Sc2TiO5 [P21/c], (10-4) surface by r²SCAN → surface energy γ 1.06 J/m2
Mn4SiB4 [Immm] by r²SCAN → mean atomic volume 9.1 Å3/atom
AlTa2O6 (110) surface [P4_2/mnm] by r²SCAN → surface energy γ 0.91 J/m2
Ti11Mo5N15 [I4mm] by r²SCAN → formation energy from the elements -1.49 eV/atom
GeNb2Mo2S8 [Imm2] by r2SCAN+rVV10 → incompressibility 91 GPa
cubic K2Sn2O3, ion: O, by: vacancy, directions: 1 by r2SCAN (on a learned potential's structures, which DFT didn't relax again where its forces were small, with any size correction from that potential's own relaxations) → V_O hopping barrier E_mig for the easiest percolating pathway 0.54 eV
Fe3Pd [P4/mmm] by r²SCAN → formation energy from the elements -0.05 eV/atom
kyanite (Al2SiO5) [P-1] by G0W0 from r2SCAN → theoretical fundamental band gap from G₀W₀ 9.40 eV; vs experiment: band gap = 9.4 eV (kyanite, 300 K, normal-incidence specular reflectance)
BiMo2O7F [P-1] by r2SCAN+rVV10 → formation energy from the elements -2.06 eV/atom
TaSe3 [P21/m], (10-1) surface by r2SCAN+D4 → work function Φ 4.52 eV
TlInTeO6 [Cmmm] by HSE06 → theoretical E_g^dir 1.37 eV, theoretical fundamental gap including spin–orbit effects 1.32 eV
ScBi (10-10) surface [P6_3/mmc] by RPBE → RPBE-calculated nitrogen adsorption energy ΔE_N* 0.03 eV